crystal & symmetry & system & method & result \\
\hline
ZrNbNi₃Si & R3m, #160 & - & DFT-r2SCAN & magnetization M 0.4 μB/atom \\
Pd₄VMo₇N₆ & P-6m2, #187 & (0001) surface plane & DFT-r2SCAN & surface energy σ 1.4 J m-2 \\
NiSn₃As₄ & I-42m, #121 & - & r2SCAN+rVV10 & bulk modulus B 64 GPa \\
CaGeOSe₂ & P2₁2₁2₁, #19 & - & DFT-HSE06 & computed band gap Eg 3.4 eV \\
Hf₃BN & P2₁/m, #11 & - & DFT-r2SCAN & theoretical density 12.91 g/cm^3; energy relative to competing phases -9 meV per atom; cohesion energy 7.22 eV atom⁻¹; DOS at EF 0.49 per eV per atom \\
BaMgH3Cl & Pnma & - & DFT-r2SCAN & magnetization M 0.0 μB/atom \\
Ti₁₁Mo₅N₁₅ & P4mm, #99 & - & DFT-PBEsol & theoretical density 6.75 g/cm^3; energy relative to competing phases 55 meV per atom; DOS at EF 0.36 per eV per atom \\
La₂CuInS₅ & Cmc2₁, #36 & - & r2SCAN+rVV10 & magnetization M 0.0 μB/atom \\